{"formula": "GeSSe", "case": "2D form, bilayer, 180° twist, S on top of Ge", "xc": "LDA", "binding energy per unit area between the two layers [J/m2]": 0.215}